Simulation summary

| formula | space group | functional | compression modulus [GPa] |
|---|---|---|---|
| Ba2Sc2P2C | I4/mmm, no. 139 | r2SCAN meta-GGA | 47 |
| Pb2ZnSSe2 | P-3m1, no. 164 | DFT (PBEsol) | 64 |